Calculated properties

Compound & Space group & System & Method & Remark & Computed band gap [eV] & experiment \\
\hline
SnMoS4 & Cm, no. 8 & - & vdW-DF & doubtful: so small a gap may close between the k-points & 0.03 & - \\
GeO2 & Pna2_1, no. 33 & - & HSE06 & - & 5.67 & GeO2 (rutile, P42/mnm): band gap 4.68 eV \\
Sb2OS2 & Cmc21 & (100) surface, 5.8 Å film & WC & doubtful: the cells may differ in a second way, such as a distortion that only some of them made, so their differences needn't come from the stated change & 0.67 & - \\
Ba2ThAg2Se5 & C2/m, no. 12 & (100) face, 19.0 Å thick layer & PBEsol & - & 0.97 & - \\
YScGe2 & Pmc2_1, no. 26 & (010) face, 5.6 Å thick layer & HSE06 & - & 0.00 & - \\
Cu8Ge & I4/mmm, no. 139 & (100) face, 15.3 Å thick layer & HSE06 & - & 0.00 & - \\
Sc4Ga2O & - & thin film exposing the (100) face, around 8 Å in thickness, indices relative to the ordered structure's axes & optB88-vdW & - & 0.00 & - \\
Ba2H2Br3Cl & Pm, no. 6 & - & HSE06 & - & 5.79 & - \\
LaRuIn4 & Pmma & - & HSE06 & - & 0.00 & - \\
Ti2WSi2 & - & thin film exposing the (101) face, thickness ≈ 11 Å, indices referred to the ordered cell, Zr substituted for the outermost Ti & PBEsol & - & 0.00 & - \\
RbK2SnSb3 & Cm & (010) surface, 10.8 Å film & HSE06 & - & 0.00 & - \\
Hg8Se3STe4 & C2, no. 5 & - & HSE06 & - & 0.00 & - \\
InAl3Sb4 & R3m, no. 160 & (11-20) face, 6.6 Å thick layer & HSE06 & - & 0.60 & - \\
Mg3Ir2Ag & P4/mmm & (110) surface, 9.0 Å film & HSE06 & - & 0.00 & - \\
Ca4PdAu2Ag & R-3m, no. 166 & (11-20) face, 7.6 Å thick layer & HSE06 & - & 0.00 & - \\
Ta2Fe3Co & P6_3/mmc, no. 194 & - & HSE06 & - & 0.00 & - \\